DFT results

With GGA-PBE, we obtain for a neutral single vacancy (V$_\text{Sb}$) in rhombohedral antimony (R$\bar{3}$m) (cell size N$_{atoms}$ = 32) an average outward breathing displacement of the defect's nearest neighbours of -0.114 angstrom and a displacement d$_{max}$ of the most displaced host atom of 0.151 angstrom.
With GGA-PBEsol, we obtain for Al$_2$B$_3$N$_5$ (Cm) an a-axis lattice constant of 9.085 angstrom, a b-axis lattice constant of 2.751 angstrom and a length of lattice vector c of 6.859 angstrom.
Calculations on CuAu-ordered GaAlAs$_2$ with PET-OMat-S (machine-learned potential) yield a volume per atom of 24 Å3/atom.
Calculations on Ge substituting for As (site 1 of 2) in Al7P2As2Sb3 (Cm) (1 in 6) with GGA-PBEsol yield an a-axis lattice constant of 7.110 angstrom, a b-axis lattice constant of 4.106 angstrom, a length of lattice vector c of 23.89 angstrom, a mean dopant–neighbour distance over the 4 closest atoms of 2.457 angstrom and a relative variation of the volume per atom of 0.014 %.
Calculations on SnGe$_2$SiO$_8$ (Pm) with rVV10 yield a m$_h$* (harmonic average over directions) of 1.419 m_0.
With PET-OMat-S (machine-learned potential), we obtain for the (11$\bar{2}$0) face of MgBC (P$\bar{6}$m2) (film thickness 8.5 Å) an E$_{surf}$ of 1.4 J m-2.
With PBE+D3, we obtain for a neutral interstitial lithium atom (Li$_\text{i}$) in MgZn$_2$O$_3$ (P3m1) (48-atom simulation cell, with respect to the elemental phases) (remark: doubtful: it includes the strain energy of another functional's geometry) a formation energy of -0.3 eV.
Calculations on the (100) face of LiC (Immm) (film thickness 9.1 Å) with r²SCAN yield an average nearest-neighbor distance of 1.712 angstrom, a vertical distance between the film's topmost and bottommost nuclei of 7.121 angstrom and a shortest interatomic distance d$_{min}$ of 1.250 angstrom.